Computed values

AMSET (r2SCAN's bands fitted to HSE06's, with spin-orbit coupling) predicts that Cd3BeTe4 [I-42m] (temperature: 300, bands: hse06, carriers: electrons, doping: 19) has an AMSET-predicted Seebeck coefficient α at 300 K for 10¹⁹ cm⁻³ electron doping of -95 μV K⁻¹, an AMSET-calculated power factor (PF) at 300 K, maximised over electron concentration of 6.8 μW/(cm K²), a peak n-type thermoelectric power factor S²σ at 300 K along the most favorable axis, from AMSET of 7.0 μW/(cm K²), a ratio of the maximum n-type power factor along the best axis to the worst-axis power factor at the same carrier concentration (AMSET, 300 K) of 1.1 and a peak dimensionless figure of merit for electron carriers at 300 K with an assumed phonon thermal conductivity κ_ph of 0.17.
AMSET without the carriers' screening of phonons (r2SCAN's bands fitted to HSE06's, with spin-orbit coupling) gives Zn4Se3S [No. 121] (temperature: 300, bands: hse06, carriers: electrons, doping: 19) an AMSET-predicted Seebeck coefficient α at 300 K for 10¹⁹ cm⁻³ electron doping of -98 μV K⁻¹, an AMSET-calculated power factor (PF) at 300 K, maximised over electron concentration of 2.8 μW/(cm K²), a peak n-type thermoelectric power factor S²σ at 300 K along the most favorable axis, from AMSET of 2.8 μW/(cm K²), a ratio of the maximum n-type power factor along the best axis to the worst-axis power factor at the same carrier concentration (AMSET, 300 K) of 1.0 and a peak dimensionless figure of merit for electron carriers at 300 K with an assumed phonon thermal conductivity κ_ph of 0.08.
AMSET (r2SCAN's bands fitted to HSE06's, without spin-orbit coupling) gives AlScCO [No. 186] (temperature: 300, bands: hse06, carriers: electrons, doping: 19) an AMSET-predicted Seebeck coefficient α at 300 K for 10¹⁹ cm⁻³ electron doping of -333 μV K⁻¹, an AMSET-calculated power factor (PF) at 300 K, maximised over electron concentration of 40.8 μW/(cm K²), a peak n-type thermoelectric power factor S²σ at 300 K along the most favorable axis, from AMSET of 57.9 μW/(cm K²), a ratio of the maximum n-type power factor along the best axis to the worst-axis power factor at the same carrier concentration (AMSET, 300 K) of 8.4 and a peak dimensionless figure of merit for electron carriers at 300 K with an assumed phonon thermal conductivity κ_ph of 0.77.
AMSET without the carriers' screening of phonons (r2SCAN's bands fitted to HSE06's, with spin-orbit coupling) predicts that Ni3Nb2Se8 [No. 55] (temperature: 300, bands: hse06, carriers: electrons, doping: 19) has an AMSET-predicted Seebeck coefficient α at 300 K for 10¹⁹ cm⁻³ electron doping of -247 μV K⁻¹, an AMSET-calculated power factor (PF) at 300 K, maximised over electron concentration of 31.2 μW/(cm K²), a peak n-type thermoelectric power factor S²σ at 300 K along the most favorable axis, from AMSET of 98.2 μW/(cm K²), a ratio of the maximum n-type power factor along the best axis to the worst-axis power factor at the same carrier concentration (AMSET, 300 K) of 20.7 and a peak dimensionless figure of merit for electron carriers at 300 K with an assumed phonon thermal conductivity κ_ph of 0.44.
AMSET without the carriers' screening of phonons (r2SCAN's bands fitted to HSE06's, with spin-orbit coupling) predicts that Mg4Te3Se [P-43m] (temperature: 300, bands: hse06, carriers: electrons, doping: 19) has an AMSET-predicted Seebeck coefficient α at 300 K for 10¹⁹ cm⁻³ electron doping of -124 μV K⁻¹, an AMSET-calculated power factor (PF) at 300 K, maximised over electron concentration of 2.2 μW/(cm K²), a peak n-type thermoelectric power factor S²σ at 300 K along the most favorable axis, from AMSET of 2.2 μW/(cm K²), a ratio of the maximum n-type power factor along the best axis to the worst-axis power factor at the same carrier concentration (AMSET, 300 K) of 1.0 and a peak dimensionless figure of merit for electron carriers at 300 K with an assumed phonon thermal conductivity κ_ph of 0.06.